Computed values

Crystal  Symmetry  Method  Theoretical minimum direct energy gap [eV]
WMo2Se6  P-6m2  HSEsol  1.695